Computed values

compound; symmetry; theory; maximum atomic magnetic moment μ_max [μ_B]; magnetization [T]; energy of the lowest non-ferromagnetic order relative to the ferromagnetic state [meV per magnetic atom]
orthorhombic NbGaCoS4; No. 58; r2SCAN+rVV10; 2.10; 0.00; -131